formula  space group  system  method  conduction band minimum below the vacuum level [eV]
AlTaO4  I-4m2, No. 119  (100) facet, 7.6 Å slab  HSE06@PBE  3.11
beta-PtI2  -  (001) facet, 13.4 Å slab  LDA  5.39